Simulation summary

## Ga$_{3}$Ir$_{2}$Sc$_{2}$Ge (Cm)
r²SCAN results
absorption cross section per particle volume (C$_{abs}$/V) for a small sphere immersed in water, 400 to 700 nm: 16 μm²/μm³
absorption cross section per particle volume (C$_{abs}$/V) for a small sphere immersed in water, 700 to 1350 nm: 5.5 μm²/μm³

## CoCaF$_{6}$ (R$\bar{3}$)
r2SCAN+U results
modulus of rigidity: 17.9 GPa
E: 42.6 GPa
ν: 0.19
calculated density: 3.37 g/cm3
hydrostatic bulk modulus: 21.0 GPa
A^U: 7.8

## Au$_{2}$Sr (I4$_{1}$/amd)
r²SCAN results
bare intraband plasma frequency ħω_p: 4.19 eV
lowest bare plasma energy over all polarisations: 3.54 eV
energy of the lowest-lying plasmon: 7.91 eV
α$_{s}$ (opaque sample): 49 %
light transmittance τ$_{v}$ of a 10 nm layer: 36 %
width of the photon-energy range with hyperbolic dispersion: 0.00 eV

## TaRh2Au (P4/mmm)
r²SCAN results
imaginary part of the interband dielectric function at 3 eV: 34
imaginary part of the interband dielectric function at 5 eV: 8.0

## SnVLa (P4/nmm)
r²SCAN results
distance between the nearest vanadium and tin atoms: 2.87 Å
distance between the nearest lanthanum and vanadium atoms: 3.26 Å

## Ir$_{4}$NiFe$_{5}$ (P4/mmm)
r²SCAN results
avg. Bader vol. (Fe): 9.6 Å3
avg. Bader vol. (Ni): 12.3 Å3
avg. Bader vol. (Ir): 17.4 Å3

## Ca5Zn3 (P4/mmm)
r²SCAN results
width of the photon-energy range with hyperbolic dispersion: 0.00 eV
⟨ε$_{2}$^inter⟩ (800–2500 nm): 22

## orthorhombic cadmium metastannate
r²SCAN results
distance between the nearest tin and oxygen atoms: 2.06 Å
distance between the nearest cadmium and oxygen atoms: 2.25 Å

## Y3Au7Ga4 (C2/m)
r²SCAN results
ω$_{p}$: 3.61 eV
Fermi-surface rms average of v$_{F}$: 4.83 ×10⁵ m/s
bulk resistivity × electron mean free path: 19.5 ×10⁻¹⁶ Ω m²
minimum plasma frequency: 2.80 eV
ω$_{p}$,max: 4.55 eV
product of bulk resistivity and mean free path (ρ$_{0λ}$) along the optimal axis: 12.3 ×10⁻¹⁶ Ω m²

## IrTl$_{2}$NaCl$_{6}$ (Fm$\bar{3}$m)
r2SCAN+rVV10 results
Na-site V$_{zz}$: 0.00 ×10²¹ V/m²
Tl-site V$_{zz}$: 0.00 ×10²¹ V/m²
Ir-site V$_{zz}$: 0.00 ×10²¹ V/m²
Cl-site V$_{zz}$: 18.4 ×10²¹ V/m²
Cl quadrupolar asymmetry parameter η$_{Q}$: 0.00
magnitude of the Cl quadrupole coupling constant: 36.3 MHz

## Rb2DyTmSe4 (P2/m)
r2SCAN+rVV10 shifted to the HSE06 gap results
remark: 4f levels left out
calculated absorption edge offset above E$_{g}$: 0.80 eV
photon energy hν at the 10 per micron onset of direct absorption: 3.59 eV
optical absorption coefficient for vertical transitions at a wavelength of 589 nm: 0.00 per μm
ideal solar conversion efficiency of a 0.5 micron thick PV cell without phonon-assisted absorption: 1.1 %

## AgFr$_{2}$F$_{4}$ (Cmce)
r²SCAN results
T$_{Curie}$: 18 K
mean-field ordering temperature: 72 K
T$_{CW}$: 72 K
magnon energy bandwidth: 89 meV

## Fe$_{5}$Mn$_{3}$ (Pmm2)
r²SCAN results
⟨q$_{Bader}$⟩(Mn): 0.12 e
⟨q$_{Bader}$⟩(Fe): -0.07 e

## SnNiCdO$_{4}$ (Imma)
HSE06 results
calculated min. direct gap: 2.08 eV
calculated fundamental gap including spin–orbit effects: 2.08 eV

## Ga$_{8}$Zn$_{5}$Mg (I$\bar{4}$)
r²SCAN results
stiffness coefficient c$_{16}$: -12.7 GPa

## AuPd$_{2}$Br$_{6}$ (C2/m)
r2SCAN+rVV10 results
electron effective mass m*: 1.20 m0

## NbTi$_{3}$Sb (P$\bar{1}$)
r²SCAN results
stiffness coefficient c$_{11}$: 193 GPa
stiffness coefficient c$_{12}$: 84.1 GPa
stiffness coefficient c$_{13}$: 80.6 GPa
stiffness coefficient c$_{22}$: 221 GPa
stiffness coefficient c$_{23}$: 76.8 GPa
stiffness coefficient c$_{33}$: 227 GPa

## Ir$_{2}$Nb$_{5}$Ta (P$\bar{4}$m2)
r²SCAN results
density of states at the Fermi energy including spin-orbit interaction: 0.50 per eV per atom
E$_{coh}$ (SOC): 7.02 eV/atom

## FeGdNaH$_{6}$ (F$\bar{4}$3m)
r²SCAN results
calculated min. direct gap: 2.07 eV

## MnV$_{3}$Ta$_{2}$ (P6$_{3}$/mmc)
r²SCAN results
magnitude of the V quadrupole coupling constant: 0.705 MHz
highest zero-field quadrupole resonance frequency of the V nuclei: 0.150 MHz
Mn-site V$_{zz}$: -1.51 ×10²¹ V/m²
Mn quadrupolar asymmetry parameter η$_{Q}$: 0.00
magnitude of the Mn quadrupole coupling constant: 12.1 MHz
highest zero-field quadrupole resonance frequency of the Mn nuclei: 3.62 MHz

## ZrSc$_{5}$Y$_{2}$ (Pbam)
r²SCAN results
E$_{f}$: 0.11 eV/atom

## C$_{9}$H$_{18}$ClN (P2$_{1}$)
r2SCAN+rVV10 results
stiffness coefficient c$_{44}$: 6.1 GPa
stiffness coefficient c$_{55}$: 2.5 GPa
stiffness coefficient c$_{66}$: 6.2 GPa
stiffness coefficient c$_{15}$: 0.3 GPa
stiffness coefficient c$_{25}$: 2.6 GPa
stiffness coefficient c$_{35}$: -1.4 GPa

## AuEu$_{3}$O$_{6}$ (P$\bar{1}$)
HSE06 results
calculated min. direct gap: 3.08 eV

## BeGeAsP (I2$_{1}$2$_{1}$2$_{1}$)
r²SCAN results
electron occupation of the 4s subshell per germanium atom: 1.3
occupied Ge 4s band center relative to the valence band maximum: -9.51 eV
electron occupation of the 4p subshell per germanium atom: 2.4
electron occupation of the 4s subshell per arsenic atom: 1.4
occupied As 4s band center relative to the valence band maximum: -11.15 eV
electron occupation of the 4p subshell per arsenic atom: 3.5

## Ag$_{2}$BaGeSe$_{4}$ (I222)
r2SCAN+rVV10 results
electron occupation of the 4p subshell per germanium atom: 2.3
electron occupation of the 4p subshell per selenium atom: 4.8
occupied Se 4p band center relative to the valence band maximum: -3.55 eV

## K2AcReO6 (Fm-3m)
r²SCAN results
electron occupation of the 3p subshell per potassium atom: 5.9
occupied K 3p band center relative to the valence band maximum: -12.34 eV
electron occupation of the 6d subshell per actinium atom: 1.1
occupied Ac 6d band center relative to the valence band maximum: -2.36 eV
electron occupation of the 5f subshell per actinium atom: 0.5
occupied Ac 5f band center relative to the valence band maximum: -1.73 eV

## AlGa$_{2}$Zn$_{9}$ (P4/mmm)
r²SCAN results
CIELAB lightness L*: 91
CIELAB a*: 6
CIE 1976 b* coordinate: -2
chroma (C*$_{ab}$): 7

## Bi12RuO20 (I23)
r2SCAN + spin-orbit coupling results
magnitude of the valence-band spin splitting: 4 meV
spin-splitting energy ΔE (CB): 110 meV

## Sc2GeAs (R-3m)
r²SCAN results
Sc-site V$_{zz}$: -0.45 ×10²¹ V/m²
Sc quadrupolar asymmetry parameter η$_{Q}$: 0.00
magnitude of the Sc quadrupole coupling constant: 2.40 MHz
highest zero-field quadrupole resonance frequency of the Sc nuclei: 0.514 MHz
Ge-site V$_{zz}$: -13.3 ×10²¹ V/m²
Ge quadrupolar asymmetry parameter η$_{Q}$: 0.00

## C$_{7}$H$_{9}$CuNO$_{7}$P$_{2}$ (P$\bar{1}$)
r2SCAN+rVV10 results
magnitude of the Cu quadrupole coupling constant: 63.0 MHz
highest zero-field quadrupole resonance frequency of the Cu nuclei: 31.5 MHz

## GaRh$_{4}$Mg$_{3}$ (R$\bar{3}$m)
r²SCAN results
absorption cross section per particle volume (C$_{abs}$/V) for a small sphere immersed in water, 400 to 700 nm: 22 μm²/μm³
absorption cross section per particle volume (C$_{abs}$/V) for a small sphere immersed in water, 700 to 1350 nm: 7.1 μm²/μm³

## CuMn(SeO4)2 (C2/m)
r2SCAN+U shifted to the HSE06 gap results
photon energy hν at the 1 per micron onset of direct absorption: 3.67 eV
calculated absorption edge offset above E$_{g}$: 0.60 eV
photon energy hν at the 10 per micron onset of direct absorption: 3.76 eV
optical absorption coefficient for vertical transitions at a wavelength of 589 nm: 0.00 per μm
ideal solar conversion efficiency of a 0.5 micron thick PV cell without phonon-assisted absorption: 1.0 %